Simulation summary

* La4PdIn (C2/c): DFT (r2SCAN) distance between the nearest lanthanum and palladium atoms 2.95 Å, shortest La–La bond length 3.35 Å, distance between the nearest lanthanum and indium atoms 3.36 Å
* La6Bi2Sb3Te (C2/m): r2SCAN+rVV10 distance between the nearest lanthanum and antimony atoms 3.24 Å, distance between the nearest lanthanum and bismuth atoms 3.28 Å, distance between the nearest lanthanum and tellurium atoms 3.31 Å
* La3Ag9Al2 (Immm): DFT (r2SCAN) distance between the nearest silver and aluminum atoms 2.67 Å, shortest Ag–Ag bond length 2.72 Å, distance between the nearest lanthanum and silver atoms 3.22 Å
* NbMoCo (Fddd, #70): DFT (r2SCAN) shortest Co–Co bond length 2.43 Å, distance between the nearest niobium and cobalt atoms 2.54 Å, distance between the nearest molybdenum and cobalt atoms 2.56 Å
* BaCa5Mg2 (Immm): DFT (r2SCAN) distance between the nearest calcium and magnesium atoms 3.55 Å, distance between the nearest barium and magnesium atoms 4.01 Å
* Nb2Cr3Si (R-3m, #166): DFT (r2SCAN) shortest Cr–Cr bond length 2.41 Å, distance between the nearest chromium and silicon atoms 2.47 Å, distance between the nearest niobium and silicon atoms 2.83 Å
* CaY2Au (Cmcm): DFT (r2SCAN) distance between the nearest yttrium and gold atoms 2.97 Å, distance between the nearest calcium and gold atoms 3.12 Å
* SrLaGaO4 (Cmcm, #63): DFT (r2SCAN) distance between the nearest gallium and oxygen atoms 1.92 Å, distance between the nearest lanthanum and oxygen atoms 2.37 Å, distance between the nearest strontium and oxygen atoms 2.44 Å